Simulation summary

[DFT (r2SCAN)] Ge-doped polar orthorhombic Hf0.5Zr0.5O2 (Pca2₁) with Ge on 6.25% of cation sites, clamped to the polar phase's (001) plane at -2% biaxial strain, in its own lowest orientation, one quasi-random Hf15Zr15Ge2O64 cell (remark: not checked against measurements): ΔE vs. polar Pca21 film = -5.6 meV per formula unit